First-principles data

- LaNiO3(001)/Pca2_1-ZrO2(001)/LaNiO3(001) heterostructure in short circuit with NiO2 electrode termination at both interfaces, film 8 cation planes thick, LaNiO3 (cubic perovskite) strained to fit the film, abrupt monodomain interfaces, cubic-fluorite reference for polarization: PBEsol with a finer k-mesh on r2SCAN+rVV10 geometries (remark: the same calculation in r2SCAN+rVV10 missed its lab check; the electrode is strained by up to 5.7%; an electrode reconstructed; sensitive to spin; carriers spilled into the film in r2SCAN+rVV10, so barriers and fields reflect a pinned band edge, not the interface; includes any change in the interface's bonding) change in the electron barrier on polarization switching (pointing away from the electrode minus toward it) -0.02 eV
- GaSb (F-43m) at 6.25% Te occupancy of the Sb site (1.1×10²¹ Te atoms per cm³), regular array of uncharged dopant atoms, r2SCAN+rVV10-optimized cell of the undoped host, spin-orbit effects omitted: TASK on r2SCAN geometries (remark: not checked against measurements; the sampled k-points may miss some valleys) Fermi level above the conduction band edge 0.717 eV
- reaction AlH3(N(CH3)3)* → AlH3* + N(CH3)3* on Al-terminated Al3Ta(110) precovered with 17.2 Al per nm², in-plane cell area 1.4 nm²: rev-vdW-DF2 (remark: this method missed its lab check on clean surfaces' barriers) activation barrier from the adsorbed reactant 0.80 eV, energy of the transition state relative to the gas-phase reactant 0.02 eV, energy of the transition state less that on the clean surface, both relative to the gas 1.04 eV
- bare Ir(111), band of the rock of CH3 bonded to N (the 3rd highest in wavenumber of 3 such; one mode per cell) at the reacting site after the step SiMe3* → SiMe2* + Me* (earlier: SiMe3(NMe2) dissociates at its bond to NMe2), 1.0 nm² cell: r2SCAN+rVV10 (remark: not checked against measurements; the product may have lower forms) infrared intensity (per cell, field normal to the surface) 0.0 km/mol
- gaseous GeHMe, name: hydrido(methyl)germanium: binary-encounter-Bethe (BEB) theory on G0W0 levels//ωB97X-D3(BJ) (remark: not checked against measurements) total electron-impact ionization cross section at 10 eV 0.302 Å², total electron-impact ionization cross section at 12 eV 0.953 Å², total electron-impact ionization cross section at 15 eV 2.06 Å², total electron-impact ionization cross section at 20 eV 4.03 Å², total electron-impact ionization cross section at 30 eV 6.43 Å², total electron-impact ionization cross section at 50 eV 7.86 Å²
- H-covered AlN(0001), reaction B(C2H5)3(g) + H* → B(C2H5)2* + C2H6(g) (exchange with a surface group; the molecule's C atom bonds to the surface group's H atom, and the rest of the molecule stays on the surface) at a surface Al atom, 0.75 ML H (per top-layer atom), cell area 1.00 nm²: HSE06-D3(BJ)//r2SCAN+rVV10 (remark: not checked against measurements) adsorption energy before reaction (negative if bound) -1.18 eV, reaction energy (from the separated reactants to the separated products) -0.67 eV, reaction energy (from the separated reactants to the adsorbed products, before desorption) -0.87 eV, desorption energy of the gaseous product 0.20 eV
- bare amorphous Al2O3, one impact of a neutral 15 eV Ar atom, incident along the normal, aimed at a point 0.1 Å from the highest atom, which is O, on a line that passes 0.10 Å from O at the top and 1.49 Å from Al 0.5 Å below the top, slab at 0 K, at the moment of the greatest force on the projectile: r2SCAN+rVV10 on r2SCAN geometries (remark: not checked against measurements; one trajectory, not a mean; a learned potential made the glass) potential energy (relative to the slab at rest and the projectile far away) 5.37 eV
- GaN [No. 186], Fe on Ga's site at the perfect basal screw dislocation, Burgers vector 1/3⟨11-20⟩, line along ⟨11-20⟩, core structure: shuffle set, in the middle of a six-membered ring, one defect per 12.7 Å of line: r2SCAN meta-GGA distance from Fe to its nearest atom (in the bulk, charge 0) 1.97 Å, Löwdin charge of Fe (in the bulk, charge 0) 1.57 e, Hirshfeld moment of Fe (in the bulk, charge 0) 3.91 μB, relaxation volume (in the bulk, charge 0) 0.9 Å³